DFT results

## C replacing O near the amorphous SiO2/amorphous InGaZnO4 interface (structural model 2), distance from interface 2 into the amorphous InGaZnO4: 3.4 Å
r2SCAN results
remark: one site in one model; one charge is only metastable; includes a wider rearrangement of the stack; its depth differs with its charge; the same calculation in HSE06 missed its lab check
(+4/+3) charge transition level above the VBM of amorphous InGaZnO4: 2.83 eV

## O_i near the a-HfO2/a-InGaZnO4 interface, 6.1 Å into the amorphous InGaZnO4 from interface 1, bonded to 1 In + 1 O + 1 Zn at charge 0, bonded to 3 Ga + 1 In at charge -2
r2SCAN results
remark: one site in one model; a metastable level in HSE06; the glass itself may hold the carrier; the same calculation in HSE06 missed its lab check
(-1/-2) charge transition level above the VBM of amorphous InGaZnO4: 0.26 eV